a-GaZnO (Ga:Zn = 5:1), O atom (neighbours Ga at 1.81 Å (which has 4 O), Ga at 1.90 Å (4 O), Zn at 1.93 Å (3 O); 2.77 Å from the defect) at an O vacancy holding one H (charge +1; as H on metal; the missing O was bonded to 2 Ga and 1 Zn; nearest metals Ga at 1.6 Å, Zn at 2.3 Å, Ga at 2.8 Å, Ga at 2.8 Å and Ga at 3.2 Å) by HSE06 on r2SCAN geometries (remark: such values missed their lab check; a learned potential made the glass) → ¹⁷O quadrupolar coupling constant C_Q 5.43 MHz, EFG tensor asymmetry 0.88
a-InGaO (In:Ga = 1:1), O atom (bonded to 3 Ga at 1.82 to 1.88 Å), defect-free, quenched sample 8 by r²SCAN (remark: such values missed their lab check; a learned potential made the glass) → ¹⁷O quadrupolar coupling constant C_Q 5.40 MHz, EFG tensor asymmetry 0.35
In-Ga-Zn oxide (amorphous, 2:3:1 metal atomic ratio), O atom (bonded to 3 In; 2.82 Å from the defect) at an O vacancy holding one H (charge -1; as H on metal; the missing O was bonded to 2 In, 1 Ga and 1 Zn; nearest metals In at 2.1 Å, Zn at 2.1 Å, Ga at 2.3 Å, In at 2.9 Å and Ga at 3.4 Å) by LAK on r2SCAN geometries (remark: such values missed their lab check; a learned potential made the glass; it may ionize in a larger cell; metals trap two of the electrons, and in HSE06 such forms are almost never as stable as charge +1) → ¹⁷O quadrupolar coupling constant C_Q 5.17 MHz
In-Ga-Zn oxide (amorphous, 4:1:1 metal atomic ratio), O atom (bonded to 2 In, 1 Ga and 1 Zn; to 2 In and 1 Ga without the defect; 1.76 Å from the defect) at an O vacancy holding one H (charge -1; as H on metal; the missing O was bonded to 2 In, 1 Ga and 1 Zn; nearest metals Zn at 2.0 Å, In at 2.2 Å, In at 2.3 Å, Ga at 2.5 Å and Ga at 3.3 Å) by LAK on r2SCAN geometries (remark: such values missed their lab check; a learned potential made the glass; it may ionize in a larger cell; metals trap two of the electrons, and in HSE06 such forms are almost never as stable as charge +1) → ¹⁷O quadrupolar coupling constant C_Q -2.25 MHz
amorphous In-Ga oxide (In:Ga = 1:5), O atom (bonded to 3 Ga at 1.82 to 1.92 Å) (the lower in coupling of 2 such), defect-free, quenched sample 8 by r²SCAN (remark: such values missed their lab check; a learned potential made the glass) → ¹⁷O quadrupolar coupling constant C_Q 4.89 MHz, EFG tensor asymmetry 0.41
In-Ga-Zn oxide (amorphous, 2:1:3 metal atomic ratio), O atom (bonded to 2 In and 2 Zn; 2.17 Å from the defect) at an O vacancy holding two H (charge +2; as one H on metal and a hydroxyl; the missing O was bonded to 4 In; nearest metals In at 2.2 Å, In at 2.2 Å, In at 2.5 Å, Zn at 3.0 Å and In at 3.1 Å) by r²SCAN (remark: such values missed their lab check; a learned potential made the glass; includes a lasting rearrangement of the glass) → ¹⁷O quadrupolar coupling constant C_Q -2.39 MHz, EFG tensor asymmetry 0.60
amorphous In-Ga-Zn oxide (In:Ga:Zn = 5:1:6), O atom (bonded to 2 In and 2 Zn; 3.92 Å from the defect) at interstitial H (charge -1; as H on metal; nearest metals Zn at 1.7 Å, In at 1.9 Å, Zn at 2.2 Å, Zn at 3.3 Å and In at 3.5 Å) by HSE06 on r2SCAN geometries (remark: such values missed their lab check; a learned potential made the glass; usually not the lowest form at this charge) → ¹⁷O quadrupolar coupling constant C_Q -3.35 MHz
In-Ga-Zn oxide (amorphous, 2:1:1 metal atomic ratio), O atom (neighbours Ga at 1.85 Å (which has 4 O), Zn at 1.91 Å (4 O), In at 2.23 Å (5 O), In at 2.24 Å (6 O); 3.13 Å from the defect) at an O vacancy (charge +2; the missing O was bonded to 1 In and 2 Ga; nearest metals Ga at 1.7 Å, Ga at 2.2 Å, In at 2.3 Å, Zn at 3.1 Å and In at 3.3 Å) by r²SCAN (remark: such values missed their lab check; a learned potential made the glass; includes a lasting rearrangement of the glass; the sign means little, as η is near 1) → ¹⁷O quadrupolar coupling constant C_Q 0.95 MHz, EFG tensor asymmetry 0.93
a-InGaO (In:Ga = 3:1), O atom (bonded to 3 In at 2.06 to 2.11 Å), defect-free, quenched sample 6 by HSE06 on r2SCAN geometries (remark: such values missed their lab check; a learned potential made the glass) → ¹⁷O quadrupolar coupling constant C_Q 4.92 MHz
a-InZnO (In:Zn = 1:5), O atom (bonded to 1 In and 4 Zn; to 4 Zn without the defect; 3.75 Å from the defect) at an O vacancy holding two H (charge +2; as one H on metal and a hydroxyl; the missing O was bonded to 2 In and 2 Zn; nearest metals Zn at 1.8 Å, In at 2.4 Å, In at 2.4 Å, Zn at 2.8 Å and Zn at 3.6 Å) by HSE06 on r2SCAN geometries (remark: such values missed their lab check; a learned potential made the glass) → ¹⁷O quadrupolar coupling constant C_Q 2.83 MHz
a-InZnO (In:Zn = 2:1), O atom (bonded to 3 In and 1 Zn; 2.72 Å from the defect) at an O vacancy holding one H (charge +1; as H on metal; the missing O was bonded to 2 In and 2 Zn; nearest metals Zn at 1.8 Å, Zn at 2.0 Å, In at 2.1 Å, In at 3.0 Å and In at 3.7 Å) by r²SCAN (remark: such values missed their lab check; a learned potential made the glass; includes a lasting rearrangement of the glass) → ¹⁷O quadrupolar coupling constant C_Q 2.93 MHz, EFG tensor asymmetry 0.13
In-Ga-Zn oxide (amorphous, 1:2:1 metal atomic ratio), O atom (bonded to 1 In, 1 Ga and 1 Zn; 2.70 Å from the defect) at an O vacancy (charge +2; the missing O was bonded to 1 In and 2 Ga; nearest metals In at 2.4 Å, Ga at 2.4 Å, Zn at 2.7 Å, Zn at 2.8 Å and Zn at 3.0 Å) by LAK on r2SCAN geometries (remark: such values missed their lab check; a learned potential made the glass) → ¹⁷O quadrupolar coupling constant C_Q 4.52 MHz
In-Ga-Zn oxide (amorphous, 3:1:1 metal atomic ratio), O atom (bonded to 1 In, 1 Ga and 1 Zn; 3.93 Å from the defect) at interstitial H (charge -1; as a hydroxyl; nearest metals Ga at 2.4 Å, Zn at 2.5 Å, In at 2.6 Å, In at 2.8 Å and In at 2.9 Å) by HSE06 on r2SCAN geometries (remark: such values missed their lab check; a learned potential made the glass; it may ionize in a larger cell; metals trap two of the electrons, and in HSE06 such forms are almost never as stable as charge +1; includes a lasting rearrangement of the glass) → ¹⁷O quadrupolar coupling constant C_Q -3.94 MHz
non-crystalline In₂O₃, O atom (bonded to 4 In; to 3 In without the defect; 3.19 Å from the defect) at an O vacancy holding one H (charge +1; as H on metal; the missing O was bonded to 3 In; nearest metals In at 2.1 Å, In at 2.2 Å, In at 2.3 Å, In at 3.1 Å and In at 3.2 Å) by r²SCAN (remark: such values missed their lab check; a learned potential made the glass; the sign means little, as η is near 1) → ¹⁷O quadrupolar coupling constant C_Q -2.13 MHz, EFG tensor asymmetry 0.97
a-InGaO (In:Ga = 1:2), O atom (bonded to 3 In and 1 Ga; 3.06 Å from the defect) at interstitial H (charge -1; as H on metal; nearest metals Ga at 1.7 Å, In at 1.9 Å, Ga at 3.1 Å, Ga at 3.2 Å and In at 3.2 Å) by r²SCAN (remark: such values missed their lab check; a learned potential made the glass; usually not the lowest form at this charge; includes a lasting rearrangement of the glass) → ¹⁷O quadrupolar coupling constant C_Q -1.05 MHz, EFG tensor asymmetry 0.46
In-Ga-Zn oxide (amorphous, 1:3:6 metal atomic ratio), O atom (bonded to 1 Ga and 2 Zn; 2.71 Å from the defect) at an O vacancy holding two H (charge 0; as two H on metals; the missing O was bonded to 2 Ga and 1 Zn; nearest metals Ga at 1.8 Å, Ga at 1.9 Å, Zn at 2.5 Å, Ga at 2.6 Å and Zn at 3.2 Å) by LAK on r2SCAN geometries (remark: such values missed their lab check; a learned potential made the glass) → ¹⁷O quadrupolar coupling constant C_Q 3.44 MHz